First-principles data

r²SCAN run on Ir₅MgZr₄ (space group P4/mmm) finished: density of electronic states at ε_F = 0.54 per eV per atom